Computed values

| Crystal | Space group | Case | Functional | Remark | Result |
|---|---|---|---|---|---|
| NbO2I | Pnma | - | r2SCAN+rVV10 | - | rms displacement along one axis at 298 K (Nb) 0.069 Å; rms displacement along one axis at 298 K (O) 0.094 Å; rms displacement along one axis at 298 K (I) 0.101 Å |
| tetragonal Al2 Fe1 Ti1 | #123 | - | r2SCAN + SOC | - | orbital moments (spins along c, Fe) 0.063 μB; orbital moments (spins along c, Al) -0.001 μB; orbital moments (spins along a, Fe) 0.066 μB; orbital moments (spins along a, Al) -0.002 μB |
| monoclinic Au2 Si4 Y3 | #12 | - | r2SCAN | - | field gradient Vzz (Au) 22.2 ×10²¹ V/m²; field gradient's asymmetry (Au) 0.19; quadrupole coupling size (Au) 294 MHz; highest NQR line (Au) 148 MHz |
| famatinite-type Cu3SbSe4 | - | neutral Sb vacancy defect, Sb-rich | r2SCAN | ends as Cu on Sb's site beside a vacancy of Cu | formation energy 1.23 eV |
| Ba6IrP2I3 | C2/m | 193Ir Mössbauer spectrum | r2SCAN+rVV10 | - | quadrupole splitting (Ir) -0.13 mm/s; field gradient Vzz (Ir) -0.85 ×10²¹ V/m²; field gradient's asymmetry (Ir) 0.06 |
| DyNiBi | F-43m | interstitial H | HSE06 | 4f levels left out | transition level above valence band (+1/-1) 0.13 eV; transition level below conduction band (+1/-1) 0.18 eV |
| RbSrRuO3 | C2/m | - | r2SCAN + SOC | - | orbital moments (spins along [0.02 0.01 1], Ru) -0.028 μB; orbital moments (spins along [1 0.77 0.41], Ru) 0.102 μB |
| Be(0001) on TiO2(110) (rutile structure) | - | - | r2SCAN+rVV10 | this method failed its lab check | work of separation 1.20 J/m²; work of adhesion (at most twice the metal's surface energy) 1.20 J/m²; contact angle 114 degrees |